| formula | space group | system | theory | result | measured |
|---|---|---|---|---|---|
| tausonite (strontium titanate) | - | substitutional Mg on the Ti site (MgTi), 1 in every 7 substituted | DFT-r2SCAN | theoretical largest Eg near the Fermi energy 2.620 eV; theoretical HOMO-LUMO gap 0.000 eV | undoped SrTiO3 (Pm-3m): band gap = 3.2 eV (298 K) |
| ZnCaSbH | No. 156 | neutral vacancy on the Sb sublattice (VSb), supercell of 36 atoms | r²SCAN+D3(BJ)+SOC | theoretical largest Eg near the Fermi energy 0.607 eV; theoretical HOMO-LUMO gap 0.000 eV | - |
| Ga4P3As | Pm | neutral As interstitial, 32-atom cell | DD-r²SCANH | theoretical largest Eg near the Fermi energy 0.587 eV; theoretical HOMO-LUMO gap 0.587 eV; net spin magnetic moment per cell 1 Bohr magnetons; max. atomic spin moment ms 0.295 Bohr magnetons | GaP0.75As0.25 (alloy, F-43m): band gap = 2.12 eV (300 K, indirect, single-crystal epitaxial film, optical measurement) |
| Al4Ga2AsSb5 | No. 25 | - | DFT-HSE06 | theoretical largest Eg near the Fermi energy 1.204 eV; theoretical HOMO-LUMO gap 1.204 eV | - |
| C40 molybdenum disilicide | - | substitutional Re on the Mo site (ReMo), 1 in every 9 substituted | DFT-HSE06 | theoretical largest Eg near the Fermi energy 0.362 eV; theoretical HOMO-LUMO gap 0.000 eV | - |
| rhombohedral sodium niobate | No. 161 | substitutional Hg on the Na site (HgNa), 1 in every 8 substituted | TPSSh | theoretical largest Eg near the Fermi energy 2.344 eV; theoretical HOMO-LUMO gap 0.926 eV; net spin magnetic moment per cell 1 Bohr magnetons; max. atomic spin moment ms 0.463 Bohr magnetons | undoped NaNbO3 (Pbcm): band gap = 3.26 eV |
| sulfur (S) | No. 154 | substitutional Cd impurity (CdS) (site 1 of 2), doped with 11.1% cadmium | HSE06+D3(BJ) | theoretical largest Eg near the Fermi energy 1.850 eV; theoretical HOMO-LUMO gap 1.850 eV | undoped S (Fddd): band gap = 2.5 eV |
| Mn3WO6 | R3 | neutral O vacancy (site 2 of 2), 40-atom cell | DFT-HSE06 | theoretical largest Eg near the Fermi energy 1.516 eV; theoretical HOMO-LUMO gap 1.516 eV; net spin magnetic moment per cell 20 Bohr magnetons; max. atomic spin moment ms 4.400 Bohr magnetons | - |